At the PBEsol level, TaW3 [Cmmm] shows an isotropic Poisson ratio (VRH) of 0.305, a speed of sound (longitudinal, polycrystalline) of 4.990 km/s, a polycrystalline transverse sound velocity of 2.643 km/s and a Debye characteristic temperature from elastic data of 348.2 K.